| formula | symmetry | theory | remark | energy of formation [eV/atom] |
|---|---|---|---|---|
| Ti3WIr2 | P4/mmm | DFT-HSE06 | doubtful: it includes the strain energy of another functional's geometry | -0.74 |
| BaS3 | Aea2, no. 41 | r2SCAN+D3(BJ) | doubtful: it includes the strain energy of another functional's geometry | -1.36 |
| RbAsS2 | Cc | SCAN+rVV10 | - | -0.80 |
| SnAg2Se3 | Imm2, no. 44 | rev-vdW-DF2 | - | -0.17 |
| Ga6Sb3SeS2 | C2/m, no. 12 | DFT-r2SCAN | - | -0.13 |
| AgTi6Te2 | P-62m, no. 189 | SG4 | - | -0.33 |
| ordered Mg1.5Zn0.5GeO3 | Pm, no. 6 | rVV10 | - | -2.03 |
| RbScTe2 | R-3m | PET-MAD-S 1.6 (machine-learned potential) | - | -1.50 |